Computed values

| Formula | Space group | Theory | Result |
|---|---|---|---|
| scandium tin sulfide (Sc2SnS4) | Cmcm | r²SCAN | compression modulus 63 GPa |
| C13H8AgF3N4O3S2 | P-1 | r2SCAN+rVV10 shifted to the HSE06 gap | direct absorption edge (α = 1 μm⁻¹) 2.86 eV; calculated blueshift of the absorption onset from the bandgap 0.02 eV; direct absorption edge (α = 10 μm⁻¹) 3.88 eV; α_dir(589 nm) 0.00 per μm; theoretical maximum power conversion efficiency of a 0.5 μm thick solar cell from direct absorption 3.6 % |
| Sr2La2MgMnO8 | Pmm2 | HSE06 | calculated minimum vertical gap between the valence and conduction bands 3.77 eV |
| uranium rhodium silicide (U2RhSi3) | P6/mmm | r²SCAN | largest on-site spin moment (sphere-integrated) 2.33 μ_B |
| Y6SnGe2Te3 | C2/m | r2SCAN+rVV10 | partial DOS of Te 5p states at EF per eV and Te atom 0.050 |
| sodium manganese molybdenum fluoride (NaMnMoF6) | P-31c | r2SCAN+U | energy above hull (E_hull) 19 meV atom⁻¹; ρ 3.84 g/cm³ |
| ZrRhSn | P-62c | r²SCAN | reflectivity at 450 nm 47 %; reflectivity at 550 nm 55 %; reflectivity at 633 nm 52 %; reflectivity at 650 nm 52 % |
| lanthanum iridium gold antimonide (La2Ir3AuSb4) | P-4m2 | r²SCAN | real part of the dielectric function at 633 nm 3.4; Im(ε) at 633 nm 12 |